formula & symmetry & theory & volume [Å3/atom] \\
\hline
NbWMo2 & P4/mmm & DFT-r2SCAN & 16.2 \\
PdPtAgS3 & C2/m & DFT-HSE06 & 19.0 \\